{"compound": "InAl3P4", "space_group": "P-43m", "system": "Be on Al's site, an ordered alloy", "method": "r2SCAN", "no. of unpaired electrons for defect charge 0": 1, "no. of unpaired electrons for defect charge -1": 0.0, "m_loc(Be), q = 0, PAW-sphere projection [μ_B]": 0.00}
{"compound": "H_fcc/Ru(0001) at θ_H = 1", "system": "C atom (in C8H23N2Si; bonded to 2 H, N and C; C-N 1.50 Å, C-C 1.51 Å; one of 2 alike) of reacted SiH2(NEt2)2 (turned into C8H23N2Si (with H from the slab, on Ru)), at a coverage of 0.63/nm²", "method": "r2SCAN on r2SCAN+rVV10 geometries", "remark": "other products may be lower", "Bader charge on C in the ground state [e]": 0.26, "final-state Bader charge of C, including the core-hole charge [e]": -0.79, "screening electrons gained by the adsorbate with the core hole (Bader count, which overstates charge transfer)": 0.44, "range of initial-state C 1s core-level shifts among like atoms (max − min) [eV]": 0.18}
{"compound": "perovskite BaTiO3 with 2 Sr for Ba and 2 Hf for Ti in 8 formula units", "system": "one quasi-random cell, stress-free, space group Cm, pseudocubic axes a ≤ b ≤ c", "method": "PBEsol on r2SCAN+rVV10 geometries", "remark": "not checked against measurements", "average BEC of Sr along a [e]": 2.58, "⟨Z*_bb⟩ of Sr [e]": 2.58, "⟨Z*_cc⟩ of Sr [e]": 2.61, "average BEC of Ba along a [e]": 2.75, "⟨Z*_bb⟩ of Ba [e]": 2.75, "⟨Z*_cc⟩ of Ba [e]": 2.83}
{"compound": "unsupported 6-cation-layer ZrO2 (001) slab cleaved from the antipolar Pbca phase", "system": "indices referred to a 10.1 × 5.3 × 5.1 Å cell, clean surfaces, 2 La substituting for Zr and 1 O vacancy per 53 Å² surface cell, dopants in the top cation layer", "method": "one-shot HSE06 on r2SCAN+rVV10 orbitals and geometries", "remark": "the same calculation in r2SCAN+rVV10 missed its lab check; the doped film is only metastable with the dopants in the middle", "segregation energy E_seg relative to the centre of the film (negative if favourable) [eV per La]": -1.086}
{"compound": "(100) silicon with a 2×1 dimer reconstruction and every dimer atom singly Cl-terminated", "system": "etch step Cl(g) → Cl (on the site's own Si), with the surface's Ge-Si parted (the first reaction of Cl• near the Si-Si back bond of (*Ge)(*Si)SiCl2; once the site has reacted with 1 Cl2; Ge in place of one of the site's Si neighbours), periodic slab with a lateral area of 1.18 nm²", "method": "transition-state theory on HSE06-D3(BJ)//r2SCAN+rVV10", "remark": "this method missed its lab check on barriers; another bond may react more easily; includes the strain of a crowded layer; its electronic state is in doubt; semilocal DFT tends to lower or remove radicals' barriers", "base-10 logarithm of the first-order rate constant in s⁻¹ for reaction of the adsorbed reactant at 25 °C": 9.6, "base-10 logarithm of the first-order rate constant in s⁻¹ for reaction of the adsorbed reactant at 250 °C": 10.7, "base-10 logarithm of the first-order rate constant in s⁻¹ for reaction of the adsorbed reactant at 600 °C": 11.3}
{"compound": "bare rutile GeO2(110)", "system": "ordered monolayer of the amine C12H27N (R-NH2 → RNH2*, R = dodecyl), grafting density 4.2 molecules/nm², 3 per simulation cell", "method": "rev-vdW-DF2", "remark": "this kind of calculation missed its lab check; sensitive to the slab's thickness; not every molecule is bonded to the surface", "monolayer thickness (top atom of the uncoated surface to top atom of the molecules, excluding H) [Å]": 12.7}
{"compound": "Ta2C", "space_group": "P-3m1", "system": "B migration by the interstitial mechanism, in the fastest direction, within the (001) plane", "method": "PBEsol + harmonic transition-state theory on rescaled r2SCAN geometries and vibrations", "remark": "not checked against measurements; one saddle of the network is mostly a move of host atoms, with an assumed prefactor; a lower path may have been missed", "log₁₀ D (D in m²/s) at 100 °C": -58.2, "log₁₀ D (D in m²/s) at 400 °C": -34.8, "log₁₀ D (D in m²/s) at 800 °C": -24.0, "diffusion E_a (local Arrhenius slope, 400 °C) [eV]": 3.88, "base-10 logarithm of the Arrhenius prefactor for diffusion in m²/s at 400 °C": -5.7}
{"compound": "fluorinated MgO(111), with 13.1 bridging F per nm²", "system": "recoil ejection of O from the surface, momentum imparted along the outward normal to O lying 2.18 Å below the uppermost atom and held to the surface by 6 O-Mg bonds, 0.91 nm² surface cell at 0 K", "method": "r2SCAN+rVV10 on r2SCAN geometries", "remark": "not checked against measurements", "rigid dissociation energy for loss of neutral O (no atoms relaxed) [eV]": 10.36}
{"compound": "pristine W(110)", "system": "band of the bend of CH bonded to two C and three W (mixed with the bend of CH bonded to two C and W; the highest in wavenumber of 3 such; one mode per cell) at the reacting site after the step RuCp2 → Ru(C5H5)* + C5H5*, lateral cell size 1.1 nm²", "method": "rev-vdW-DF2", "remark": "not checked against measurements; the product may have lower forms", "infrared band strength per cell for out-of-plane polarisation [km/mol]": 0.0}
{"compound": "a-InGaZnO (In:Ga:Zn = 10:1:1)", "system": "O atom (bonded to 3 In at 2.05 to 2.16 Å), defect-free, melt-quenched sample 5", "method": "r2SCAN with semicore states", "remark": "such values missed their lab check; a learned potential made the glass", "¹⁷O quadrupole coupling C_Q (eQV_zz/h) [MHz]": 4.78}
{"compound": "non-crystalline In2O3", "system": "O atom (bonded to 4 In; 3.28 Å from the defect) at an O vacancy holding one H (charge +1; as H on metal; the missing O was bonded to 3 In; nearest metals In at 2.1 Å, In at 2.2 Å, In at 2.3 Å, In at 3.1 Å and In at 3.2 Å)", "method": "r2SCAN", "remark": "not checked against measurements; a learned potential made the glass; without the cell's charged background, about 0.2 eV higher per unit of positive charge; with the core hole its sign may differ", "initial-state oxygen 1s core-electron binding energy minus its mean value in the film without defects [eV]": -0.10, "defect-induced initial-state shift in the O 1s binding energy of the same atom [eV]": 0.14}
{"compound": "the gas-phase ion-pair formation e⁻ + SiF4(NHMe2) → SiF4⁻ + HNMe2⁺ + e⁻", "method": "CCSD(T)//ωB97X-D3(BJ)", "remark": "not checked against measurements", "minimum energy thermochemically required for the reaction at 0 K [eV]": 9.32}
{"compound": "(100) germanium with a 2×1 dimer reconstruction and every dimer atom singly H-terminated", "system": "etch step (*Ge)2(*GeH)Ge(OH) + H2O(g) → (*Ge)2Ge(OH)2 + *GeH2 (H2O breaking the Ge-Ge dimer bond), periodic slab with a lateral area of 1.28 nm²", "method": "RPBE//r2SCAN+rVV10", "remark": "not checked against measurements", "adsorption energy ΔE_ads of the unreacted species (more negative = more strongly bound) [eV]": -0.07, "energy of the product state with respect to the non-interacting reactants [eV]": 0.33}
{"compound": "cubic Nb", "space_group": "No. 229", "system": "interstitial Ag (Ag_i) diffusion", "method": "optB86b-vdW on r2SCAN geometries", "remark": "the same calculation in r2SCAN missed its lab check", "highest saddle-point energy relative to the substitutional solute [eV]": 4.06}
{"compound": "antipolar orthorhombic (Pbca) Hf0.75Zr0.25O2 with La on 6.25% of the cation sites and compensating vacancies on 1.56% of the O sites", "system": "stress-free, one quasi-random Hf23Zr7La2O63 cell", "method": "PBEsol", "remark": "not checked against measurements", "ΔE vs. Pca2_1 [meV per formula unit]": -8.1}
{"compound": "amorphous SiO2 with one OH group to six Si (modelled as Si36O75H6)", "system": "reaction Si-O + H2S → Si-SH + H-O of one molecule with one Si-O bond, at one 1.61 Å bond picked for a low product, with the attacked Si bonded to 4 O, and the leaving O to 2 Si at an angle of 141° to the bond", "method": "PBE0-D3(BJ) on r2SCAN+rVV10 geometries", "remark": "not checked against measurements; the glass is a bond-switching model", "insertion energy of the intact molecule from the gas phase to a site beside the bond in the empty glass [eV]": -0.32}
{"compound": "anatase TiO2/SnO2 (100) superlattice", "system": "3 and 1 cation planes in turn, stress-free, space group Pmma, the ideal anatase cell's axes, single domain at 0 K and fixed strain", "method": "LDA", "remark": "the same calculation in r2SCAN+rVV10 missed its lab check", "out-of-plane dielectric constant between fields of ±1 MV/cm": 48.1, "P(1 MV/cm) − P(0) normal to the layers [μC cm⁻²]": 4.17, "stored energy density ∫E dP from 0 to 1 MV/cm normal to the layers [J/cm³]": 2.06}
{"compound": "HfZrO4", "space_group": "No. 7", "system": "H–Mg defect pair (H_i–Mg_Hf), total magnetic moment 1 μB for q = 0 and 0 μB for q = -1, metastable configuration at q = 0", "method": "r2SCAN", "remark": "one charge is never the lowest (negative U); the host also self-traps holes; from an extrapolated curve; such barriers missed their lab check, and real ones can be far lower", "ΔE_b for hole capture, q = -1 (classical, from potential energy curves along the configuration coordinate) [eV]": 0.24, "E_b (Marcus), hole capture, q = -1 [eV]": 0.28}
{"compound": "zinc-blende SiGe", "space_group": "No. 216", "system": "Cr interstitial (Cr_i), an ordered alloy, charge +1, spin 5/2, about Td symmetry, nucleus: Si with 4 Ge at 2.40 Å, 4.62 Å from the atom with the most spin, mean of 12 alike", "method": "HSE06", "remark": "the isotropic part lacks core polarization", "weakest principal silicon-29 hyperfine coupling [MHz]": -2.18, "²⁹Si principal hyperfine coupling constant (intermediate in magnitude) [MHz]": -2.33, "silicon-29 hyperfine interaction along the principal axis of strongest coupling [MHz]": -2.85}
{"compound": "low-density non-crystalline InGaZnO4 (mass density 5.24 g/cm³)", "system": "metal with a share of the trapped electrons at interstitial H (charge -1; with two electrons trapped on metals)", "method": "r2SCAN ΔSCF", "remark": "not checked against measurements; a learned potential made the glass; without the cell's charged background, about 0.2 eV higher per unit of positive charge; most sites include a lasting rearrangement of the glass; most sites are probably less stable than at charge +1", "Ga 2p XPS binding-energy shift from the element's average in the defect-free film (mean over 11 Ga-occupied sites) [eV]": -0.36, "minimum Ga 2p core-level binding-energy shift over 11 Ga sites (relative to the Ga mean in the defect-free film) [eV]": -0.73, "shift in Ga 2p core-electron binding energy (ΔCEBE) from the Ga average of the film without defects, maximum of 11 gallium sites [eV]": -0.13}
{"compound": "amorphous In-Ga-Zn oxide (In:Ga:Zn = 1:3:6)", "system": "Zn atom (bonded to 4 O; to 5 O without the defect; 2.76 Å from the defect) at interstitial H (charge -1; as a hydroxyl; nearest metals Zn at 2.6 Å, Zn at 2.6 Å, Zn at 2.6 Å, Ga at 2.6 Å and Zn at 2.8 Å)", "method": "r2SCAN", "remark": "such values missed their lab check; a learned potential made the glass; it may ionize in a larger cell; metals trap two of the electrons, and in HSE06 such forms are almost never as stable as charge +1; includes a lasting rearrangement of the glass; the sign means little, as η is near 1", "⁶⁷Zn quadrupolar coupling constant C_Q [MHz]": 20.7, "quadrupole asymmetry parameter η": 0.97}
{"compound": "a-InGaZnO (In:Ga:Zn = 1:2:1)", "system": "Zn atom (with a share of the trapped electrons; neighbours O at 1.94, 1.97 and 2.04 Å; nearest metal In at 2.66 Å; 1.74 Å from the defect) at an O vacancy (charge 0; the missing O was bonded to 2 In, 1 Ga and 1 Zn; nearest metals Zn at 1.7 Å, In at 2.1 Å, In at 2.1 Å, Ga at 2.5 Å and In at 3.3 Å)", "method": "LAK on r2SCAN geometries", "remark": "such values missed their lab check; a learned potential made the glass; the sign means little, as η is near 1", "⁶⁷Zn quadrupolar coupling constant C_Q [MHz]": -9.4, "quadrupole asymmetry parameter η": 0.89}
{"compound": "zinc blende AlN with Be on 12.5% of the cation sites and Ge on 12.5% of the cation sites", "system": "stress-free, one quasi-random Al36Be6Ge6N48 cell", "method": "r2SCAN", "remark": "not checked against measurements", "a-axis lattice constant [Å]": 4.335}
{"compound": "the aqueous cleavage of the Ge-O bond of Ge(GeH3)2(OH)-OGeH3 (a cluster model of germanium's native oxide) by acid hydrolysis with H3O⁺", "system": "3 further explicit waters, etchant at 1 mol/L, associative path", "method": "LC-ωPBE-D3(BJ)/SMD//B3LYP-D4", "remark": "this method missed its lab check; the change with temperature is unreliable", "log10 k (Eyring, per bond, k in s⁻¹, 80 °C, 1 M etchant)": 5.8, "log10 k (Eyring, per bond, k in s⁻¹, 160 °C, 1 M etchant)": 5.3}
{"compound": "m-HfO2", "system": "Zr–La defect pair (Zr_Hf–La_Hf), net spin moment: 2 μB for charge +1, 1 μB for charge 0", "method": "DD-r2SCAN", "remark": "the host also self-traps holes; from an extrapolated curve; such barriers missed their lab check, and real ones can be far lower", "ΔE_b for hole capture, q = 0 (classical, from potential energy curves along the configuration coordinate) [eV]": 0.03, "E_b (Marcus), hole capture, q = 0 [eV]": 0.06}
{"compound": "interstitial O atom near the interface of Al2O3 with GaN(0001)", "system": "2.2 Å into the GaN from interface 1, the Ga face, (0001), of GaN against Al2O3, bonded to 4 Ga at charge +2, bonded to 3 Ga at charge -2, Fermi level at the VBM of GaN, against O2 molecules", "method": "r2SCAN", "remark": "one site in one model; not checked against measurements", "formation energy (q = 0) [eV]": 1.23, "formation energy (q = -1) [eV]": 3.81}
{"compound": "amorphous In-Ga oxide (In:Ga = 2:1)", "system": "O atom (bonded to 3 Ga at 1.92 to 2.00 Å), defect-free, quenched sample 6", "method": "r2SCAN with semicore states", "remark": "such values missed their lab check; a learned potential made the glass; the sign means little, as η is near 1", "¹⁷O quadrupole coupling C_Q (eQV_zz/h) [MHz]": -2.12}
{"compound": "a Si vacancy near the interface of HfO2/SiO2 on Si(001)", "system": "4.4 Å into the Si from interface 1, the upper (001) face of Si against SiO2, at a site bonded to 4 Si", "method": "HSE06", "remark": "one site in one model; shallow levels aren't counted; the defect moves or rebonds away from this site; a nearby site is lower; a lower state of another sort isn't counted; a broken-symmetry spin state", "ground-state charge state in the p-type limit (E_F at the Si VBM) [e]": 2, "equilibrium charge state at E_F = E_C in Si [e]": -2}
{"compound": "vacant Al site close to the coherent, pseudomorphic Al0.5Ga0.5N/GaN(0001) interface", "system": "d = 1.6 Å from interface 1 into Al0.5Ga0.5N, the Ga face (0001) of GaN against Al0.5Ga0.5N, 4-fold N coordination", "method": "HISS", "remark": "one site in one model; a metastable level in HSE06; the defect moves or rebonds away from this site; a broken-symmetry spin state; the same calculation in HSE06 missed its lab check", "trap energy E_T − E_V for the +2/+1 transition, with respect to the GaN valence band [eV]": 0.61}
{"compound": "SiH2Cl2 on GaN(0001) whose topmost Ga atoms carry H at 75% occupancy", "system": "non-dissociative adsorption, θ = 0.95 nm⁻²", "method": "HSE06-D3//r2SCAN+rVV10", "remark": "not checked against measurements; the slab has an unscreened polarization field; at best metastable, as a reacted form is lower in r2SCAN+rVV10; a bond of the surface opens", "E_slab+ads − E_slab − E_ads,free [eV]": -0.88}
{"compound": "β-Si3N4(0001) with 6.0 NH2 and 6.0 NH per nm²", "system": "band of the C-N stretch of N bonded to C and Mo (mixed with the Mo-N stretch of N bonded to C and Mo; the higher in wavenumber of 2 such; one mode per cell) at the reacting site after the step N-H* + Mo(NtBu)2(NMe2)2 → N-Mo(NtBu)2(NMe2)* + HNMe2, 1.5 nm² cell", "method": "PBEsol", "remark": "not checked against measurements; the product may have lower forms", "infrared band strength per cell for out-of-plane polarisation [km/mol]": 47}
{"compound": "hexagonal Ti2AlN", "space_group": "No. 194", "system": "interstitial Cl (Cl_i) diffusion", "method": "PBEsol on rescaled r2SCAN geometries", "remark": "not checked against measurements", "activation energy for migration in the (001) plane neglecting zero-point energy [eV]": 1.32, "activation energy for migration in the (001) plane including r2SCAN zero-point energy [eV]": 1.30}